r2SCAN gives the (0001) facet of rhombohedral barium zirconium borate (BaZr(BO3)2) (R-3c) a specific surface energy of 0.72 J/m². r2SCAN predicts that HfCrB4 (Cmmm) has an enthalpy of formation of -0.69 eV atom⁻¹.